{"compound": "In2Sc2SeTe5", "system": "nanosheet", "method": "DFT (PBEsol)", "remark": "doubtful", "electron affinity [eV]": 5.3}
{"compound": "SSb6Se4Te4", "system": "nanosheet", "method": "LAK", "remark": "doubtful", "electron affinity [eV]": 4.4}
{"compound": "As2BrClZr2", "system": "nanosheet", "method": "HSE06@PBE", "remark": "doubtful", "electron affinity [eV]": 3.6}
{"compound": "ReS4Ta", "system": "nanosheet", "method": "r²SCAN+rVV10", "electron affinity [eV]": 4.4}
{"compound": "GaSbSe2Te", "system": "nanosheet, +1% equibiaxial in-plane strain", "method": "DFT (r2SCAN)", "remark": "doubtful", "electron affinity [eV]": 4.3}
{"compound": "Sn2BiNbO6", "system": "sheet", "method": "DFT (r2SCAN)", "electron affinity [eV]": 2.8}
{"compound": "Pt3S3SeTe2", "system": "nanosheet, +1% equibiaxial in-plane strain", "method": "DFT (LDA)", "remark": "doubtful", "electron affinity [eV]": 4.1}
{"compound": "Hf2SSe3", "system": "nanosheet, uniaxial ε = +1.6% along the shortest lattice translation", "method": "revTPSS", "electron affinity [eV]": 5.1}
{"compound": "MoS4W", "system": "nanosheet, +0.75% equibiaxial in-plane strain", "method": "HSEsol", "electron affinity [eV]": 4.0}
{"compound": "BiClTe", "system": "nanosheet, uniaxial strain of +1.6% parallel to the shortest primitive vector, no Poisson relaxation", "method": "SCAN", "remark": "doubtful", "electron affinity [eV]": 4.2}
{"compound": "Cl3Cr", "system": "nanosheet, +2% equibiaxial in-plane strain", "method": "DFT (LDA)", "electron affinity [eV]": 4.9}
{"compound": "BiSbSe4Sn", "system": "nanosheet", "method": "DFT (r2SCAN)", "remark": "doubtful", "electron affinity [eV]": 5.0}
{"compound": "MoS2", "system": "sheet", "method": "DFT (PBEsol)", "electron affinity [eV]": 4.2}
{"compound": "InSbSe3", "system": "nanosheet, fixed BiSbSe3 cell", "method": "DFT (PBE)", "remark": "doubtful", "electron affinity [eV]": 4.5}
{"compound": "MgO3Sn2", "system": "nanosheet", "method": "PBE0@PBE", "electron affinity [eV]": 2.0}
{"compound": "CoCl2", "system": "sheet, +1.5% uniaxial strain along a shortest lattice vector", "method": "HSE03", "electron affinity [eV]": 4.1}